First-principles data

Calculations on Rh2Pt6Cu (C2/m) with DFT-r2SCAN yield a total magnetic moment per atom of 0.36 Bohr magnetons per atom.